First-principles data

Q: What does r²SCAN+rVV10 give for Sc2MgGeP4 (Pc)?
A: The formation energy is -0.98 eV per atom.

Q: What does DFT-r2SCAN give for trigonal MoCa3O5 (P3)?
A: The ρ is 4.16 g cm⁻³, the energy relative to competing phases is 119 meV atom⁻¹ and the cohesive energy is 5.68 eV per atom.

Task: estimate the DFT-r2SCAN result for orthorhombic TaSr2P2 (Ibam).
Answer: ρ 5.35 g cm⁻³, energy relative to competing phases 224 meV atom⁻¹, cohesive energy 4.58 eV per atom and Fermi-level density of states 0.62 per eV per atom

Task: estimate the DFT-r2SCAN result for tetragonal Mn4BaF12 (P4/mmm).
Answer: average volume per atom 15.2 Å3/atom

Task: estimate the DD-r²SCANH with spin-orbit coupling result for triclinic GaTe3Cl4 (P1).
Answer: calculated band gap Eg 2.37 eV

Task: estimate the r²SCAN+rVV10 result for tetragonal Cr2CoCuTe6 (P-4m2).
Answer: average volume per atom 24.5 Å3/atom

Task: estimate the DFT-r2SCAN result for tetragonal OsRbO4 (I41/amd).
Answer: largest site-resolved magnetic moment 0.29 μ_B, saturation magnetization 0.00 T and energy advantage of parallel spin alignment over the best alternative arrangement -6.4 meV per magnetic atom

Task: estimate the DFT-r2SCAN result for the (100) surface of LiAlW2N4 (Pnnm).
Answer: surface energy per unit area 2.87 J/m^2